Formula & Symmetry & System & Method & Remark & Result \\
\hline
MnSbSe2Br & Pnma & (010)-oriented surface, 7.9 Å thin film & r2SCAN+rVV10 & not the ground state & largest spin moment on one atom 4.512 μB \\
K2Mg2AsBi & P4mm & Cu substituting for Mg, 1 in 8 & PBEsol & doubtful & net spin moment of the cell 0.160 μB; largest spin moment on one atom 0.016 μB \\